- a 5-atom Nb cluster on Al(111), lowest form found, unreacted with the surface: DFT (PBEsol) (remark: the same calculation in r2SCAN+rVV10 missed its lab check; rests on an intact structure that is metastable against reacting with the surface) binding energy per atom against isolated adatoms (positive if bound) 1.65 eV, energy to detach one atom as an isolated adatom 1.93 eV, energy per atom relative to the bulk metal 1.53 eV, energy to split into adsorbed clusters of 3 and 2 atoms 1.24 eV
- a 4-atom Au cluster on bare NiAl(110), lowest form found, unreacted with the surface: RPBE (remark: the same calculation in r2SCAN+rVV10 missed its lab check; a larger cell may hold a lower, longer shape) binding energy per atom against isolated adatoms (positive if bound) 0.03 eV, energy to detach one atom as an isolated adatom 0.06 eV, energy per atom relative to the bulk metal -0.18 eV, binding energy per atom against free atoms (positive if bound) 2.64 eV, energy to split into adsorbed clusters of 2 and 2 atoms 0.08 eV